Simulation summary

Calculations on tetragonal TlIO4 (I4_1/a) with DFT (r2SCAN) yield a maximum phonon frequency of 856 cm^-1, a maximum longitudinal phonon frequency at the Gamma point of 856 cm^-1, a phonon band centre of 298 cm^-1, a first-moment Debye temperature of 573 K, a width of the largest phonon bandgap of 456 cm^-1 and a vibrational energy at 0 K of 55.5 meV per atom.
With r2SCAN+U+rVV10, we obtain for trigonal TiBr2 (titanium bromide) (P-3m1) a maximum phonon frequency of 261 cm^-1, a maximum longitudinal phonon frequency at the Gamma point of 261 cm^-1, a phonon band centre of 140 cm^-1, a first-moment Debye temperature of 268 K, a width of the largest phonon bandgap of 45 cm^-1 and a vibrational energy at 0 K of 26.0 meV per atom.
With DFT (r2SCAN), we obtain for CuAuF5 (P-1) a maximum phonon frequency of 650 cm^-1 and a maximum longitudinal phonon frequency at the Gamma point of 650 cm^-1.
Calculations on monoclinic K3BiF7 (potassium bismuth fluoride) (Cm) with DFT (r2SCAN) (remark: has imaginary modes; may be too low, without LO-TO splitting) yield a maximum phonon frequency of 444 cm^-1.
With r2SCAN+rVV10, we obtain for triclinic C10H10MnN8O6 (P-1) a maximum phonon frequency of 3465 cm^-1, a maximum longitudinal phonon frequency at the Gamma point of 3465 cm^-1, a phonon band centre of 1001 cm^-1, a first-moment Debye temperature of 1921 K, a width of the largest phonon bandgap of 1198 cm^-1 and a vibrational energy at 0 K of 186.2 meV per atom.
Calculations on rhombohedral MgPdF6 (magnesium palladium fluoride) (R-3) with DFT (r2SCAN) yield a maximum phonon frequency of 676 cm^-1, a maximum longitudinal phonon frequency at the Gamma point of 676 cm^-1, a phonon band centre of 325 cm^-1, a first-moment Debye temperature of 624 K, a width of the largest phonon bandgap of 144 cm^-1 and a vibrational energy at 0 K of 60.4 meV per atom.
With DFT (r2SCAN), we obtain for monoclinic NaZn(CO3)(OH) (Pc) a maximum phonon frequency of 3417 cm^-1, a maximum longitudinal phonon frequency at the Gamma point of 3417 cm^-1, a phonon band centre of 624 cm^-1, a first-moment Debye temperature of 1198 K, a width of the largest phonon bandgap of 1798 cm^-1 and a vibrational energy at 0 K of 116.1 meV per atom.
Calculations on rhombohedral TlCd(NO2)3 (R3) with DFT (r2SCAN) yield a maximum phonon frequency of 1383 cm^-1, a maximum longitudinal phonon frequency at the Gamma point of 1383 cm^-1, a phonon band centre of 437 cm^-1, a first-moment Debye temperature of 839 K, a width of the largest phonon bandgap of 442 cm^-1 and a vibrational energy at 0 K of 81.3 meV per atom.